At the PBEsol level, an As-on-Ge substitution in SrMg6Ge2 in P4/mmm, no. 123 (substituted fraction x = 1/8) shows a substitution energy of -0.55 eV.
According to r2SCAN, Cl substituting for Te (next to 3 Hg and 1 Mg) in MgHg2STe2 in Cm (1 in 12) has a substitution energy of -0.55 eV.
According to WC, the PbAl2ZrO6(11-20) surface in P-3m1, no. 164 (3.4 Å slab) has a theoretical smallest direct gap of 2.416 eV.
At the M05-2X level, GaSBr in Pmn2_1, no. 31 shows a theoretical widest gap near the Fermi level of 6.158 eV and a theoretical gap between filled and empty levels of 6.158 eV.